First-principles data

Crystal & Symmetry & Method & Single-crystal elastic constant C44 [GPa] & VRH Poisson's ratio \\
\hline
Sr2CaPt7Al2 & R-3m & PET-OMAD-S (machine-learned potential) & 48.83 & 0.313 \\